DFT results

Compound	Symmetry	Method	Shear elastic modulus [GPa]	Young's modulus [GPa]
Na2HgO2	I4/mmm, no. 139	r²SCAN+rVV10	25	66